Computed values

| Formula | Symmetry | System | Theory | Remark | Result | measured |
|---|---|---|---|---|---|---|
| La2TiMnO6 | P4/mmm | - | PBE+U | - | density of states within about 0.2 eV of the Fermi energy 0.305 states/eV per atom; degree of spin polarisation around EF -18.60 %; largest local magnetic moment (spin contribution) 4.071 μB | - |
| Hf2W5N7 | C2/m | - | r2SCAN meta-GGA | - | heat of formation -0.51 eV atom⁻¹ | - |
| Mg2CdHg2Te5 | I-4m2 | - | DFT-LDA | - | volume per atom 33.1 Å3/atom | - |
| Ca2ZrFeO6 | Fm-3m | keeping the Sr2ZrFeO6 lattice | r2SCAN meta-GGA | - | net magnetic moment μ 0.20 μ_B/atom | - |
| CuPt-ordered GaAlAs2 | - | - | DFT (PBEsol) | without LO-TO splitting | highest Γ-point phonon frequency 358 cm-1 | - |
| Ga4P3As | Amm2 | - | r2SCAN meta-GGA | - | volume per atom 20.8 Å3/atom | - |
| alpha-quartz silica | - | - | HSE06@PBE | - | theoretical electronic band gap 7.53 eV | band gap = 9.0 eV (quartz, approximate) |
| CdSSe4 | Pmn21 | ε_[100] = -0.8%, uniaxial | DFT-LDA | - | directional harmonic mean hole mass ⟨1/mh*⟩⁻¹ 0.414 mₑ | - |
| romarchite (tin monoxide) | - | Cmca starting structure | DFT-LDA | - | density of states within about 0.4 eV of the Fermi energy 0.054 states/eV per atom; Hill shear modulus 28.53 GPa; Hill-averaged Young's modulus 70.93 GPa; single-crystal elastic constant C11 101.7 GPa; single-crystal elastic constant C12 86.64 GPa; single-crystal elastic constant C13 17.79 GPa | - |
| Cu2InGaO4 | P2/m | -3% [100] uniaxial strain, lateral dimensions fixed | PBEsol+D3(BJ) | doubtful | directional harmonic mean hole mass ⟨1/mh*⟩⁻¹ 1.007 mₑ | - |
| Ta4HfNbC2N4 | P3m1 | - | DFT (PBE) | - | heat of formation -0.87 eV atom⁻¹ | - |
| AuAsP2O7 | C2 | - | DFT (PBEsol) | - | average of the 6 shortest interatomic distances from the As site 2.197 Å | - |
| CoNiI4 | C2/m | +2% biaxial strain in the (100) plane | rev-vdW-DF2 | - | volume per atom 28.5 Å3/atom | - |
| Pt2SSe3 | P3m1 | - | PET-OMAD-S (machine-learned potential) | doubtful: it includes the strain energy of another functional's geometry | heat of formation -0.41 eV atom⁻¹ | - |
| gallium antimonide | - | keeping the InSb lattice | RPBE+D3 | - | B0 16 GPa | unstrained GaSb (zincblende, F-43m): bulk modulus = 56 GPa |
| La2NiO4 | Fmmm | -1.2% equibiaxial strain in (110) | PET-OMat-S (machine-learned potential) | - | strain energy 2.798 meV atom⁻¹; average of the two in-plane principal stresses (tension taken as positive) -2.789 GPa | - |